Simulation summary

1. orthorhombic ZnGa2SnN4 [Cmc21], vacant N site: the study of a defect in DD-RSH-CAM (on r2SCAN's structures) depth of the deepest anion vacancy level from the nearest band edge (DD-RSH-CAM) 0.39 eV